crystal  symmetry  case  method  remark  result
Ru substituted for Si at the (211) twin boundary of C11b-type WSi<sub>2</sub>  -  most stable site, solute coverage of 1 atom per 0.85 nm²  DFT (r2SCAN)  -  d<sub>min</sub>(Ru-Si) at the Ru solute 2.28 Å; d<sub>min</sub>(Ru-W) at the Ru solute 2.62 Å; Bader charge of the ruthenium solute -1.56 e; atomic magnetic moment of the Ru solute, Hirshfeld partitioning 0.00 Bohr magnetons; Ru solute Voronoi volume 13.6 Å3
a Si dangling bond (backed by three Si) near the interface of HfO2 on Si(001)  -  0.7 Å into the Si from interface 2, the lower (001) face of Si against HfO2, total charge 0, reaction: among the atoms of Si-H + HCl, a step that breaks Si-H, O-H and Hf-Cl and forms Si-Cl, Hf-Cl, Hf-H and H-H  HISS  one path at one site in one model; a more direct path may be much lower; not checked against measurements  E<sub>a</sub>,fwd 1.72 eV; activation energy of the reverse reaction 1.86 eV
N<sub>2</sub>H<sub>4</sub>* → 2 NH<sub>2</sub>* on Ru(10-15) with 1.8 EtCp/nm² preadsorbed  -  surface cell area 1.69 nm²  harmonic transition-state theory on r2SCAN+rVV10//rev-vdW-DF2  the same calculation in rev-vdW-DF2 missed its lab check on clean surfaces' barriers  log10 k<sub>fwd</sub> (s⁻¹) at 200 °C 11.4; log10 k<sub>fwd</sub> (s⁻¹) at 300 °C 11.8; log10 k<sub>fwd</sub> (s⁻¹) at 400 °C 12.0; base-10 logarithm of the per-site reverse rate constant in s⁻¹ at 300 °C and unit coverages -14.5
isolated Cu adatom on Ag(100)  -  -  r2SCAN+rVV10  this method missed its lab check on metal adatoms  adsorption energy relative to the free atom (negative = bound) -3.056 eV
As<sub>2</sub>Se<sub>3</sub> glass  -  one CO molecule, closest guest–host pair C···Se at 3.00 Å, in one cell's bottleneck centred 2.23 Å from the nearest atom of the glass without the guest  transition-state theory on r2SCAN+rVV10  not checked against measurements; a learned potential made the glass; a lower path may be missing; uncertain by an order of magnitude or more; a real film may be far more permeable  decadic logarithm of the gas permeability coefficient in mol·m⁻¹·s⁻¹·Pa⁻¹ for that cell at infinite dilution and 25 °C -30.4; decadic logarithm of the gas permeability coefficient in mol·m⁻¹·s⁻¹·Pa⁻¹ for that cell at infinite dilution and 200 °C -24.8; decadic logarithm of the gas permeability coefficient in mol·m⁻¹·s⁻¹·Pa⁻¹ for that cell at infinite dilution and 400 °C -21.8
gas-phase dissociative ionization e⁻ + Re(NMe2) → Re + NMe2⁺ (rearranged) + 2 e⁻  -  -  ωB97M-V//ωB97X-D3(BJ)  not checked against measurements  thermodynamic energy threshold E<sub>thr</sub> at 0 K 7.93 eV
a-InGaZnO<sub>4</sub> (6.9 OH/nm²)  -  band of the O-H stretch of weakly hydrogen-bonded OH bonded to Ga and In (one mode per cell) at the reacting site after the step O-SiH2(NEt2)* + H2O → O-SiH2(OH)* + HNEt2 (earlier: SiH2(NEt2)2 binds at O-H and loses NEt2 as HNEt2), cell area 1.2 nm²  rev-vdW-DF2  not checked against measurements; one small patch, and a learned potential made the glass; the product may have lower forms  infrared intensity per cell for polarization perpendicular to the surface 35 km/mol
second transition state in the aqueous cleavage of the Si-O bond of Si(CH2Cl)(CH3)2-OSiH3 (a cluster model of a silylated oxide or low-k film) by F⁻  -  3 further explicit waters, etchant at 1 mol/L, associative path; at this point: Si-O breaks  B3LYP-D4/C-PCM  -  Si(central)–O(leaving) bond length 2.385 Å; imaginary frequency magnitude 91 cm⁻¹
pristine (110) face of RuAl  -  ordered monolayer of the amine C6H7N (R-NH2 → RNH2*, R = phenyl), coverage 3.19 molecules nm⁻², 2 per surface cell  BEEF-vdW on rev-vdW-DF2 geometries  not checked against measurements; r2SCAN+rVV10's magnetism here may be an artefact  work function of the bare surface 4.91 eV
(2×1) Si(100) with one hydrogen atom chemisorbed on each atom of the surface dimers  -  etch step (*Si)2(*SiH)SiI + HI(g) → (*Si)(*SiH)SiI2 + *SiH (HI breaking the Si-Si back bond), 1.18 nm² surface cell  HSE06-D3(BJ)//r2SCAN+rVV10  r2SCAN+rVV10 missed its lab check on barriers; a lower path may exist  activation barrier relative to the adsorbed reactants 1.57 eV; relative TS energy (separated reactants = 0) 1.29 eV; activation energy of the reverse reaction 0.34 eV; overall energy barrier (largest rise from any state to a later one) 1.57 eV
zincblende GaP  F-43m, #216  N-O pair (N<sub>P</sub>–O<sub>P</sub>), charge 0, spin 1/2, about Cs symmetry, nucleus: Ga with 1 N at 2.02 Å and 3 P at 2.38 to 2.40 Å, 3.35 Å from the atom with the most spin  hybrid DFT (HSE06)  the isotropic part lacks core polarization  Fermi contact term for ⁶⁹Ga 95.1 MHz; ⁶⁹Ga anisotropic hyperfine parameter b (A∥ = a + 2b) 4.80 MHz
CH<sub>3</sub>OH adsorbate on Ni<sub>2</sub>Al<sub>3</sub>(10-11), Al-terminated  -  -  r2SCAN+rVV10//rev-vdW-DF2  the same calculation in rev-vdW-DF2 missed its lab check  surface binding energy of the adsorbate, E<sub>b</sub> (negative if bound) -1.03 eV; E<sub>form</sub> (ref. CH<sub>4</sub>(g), H<sub>2</sub>O(g), H<sub>2</sub>(g)) 0.25 eV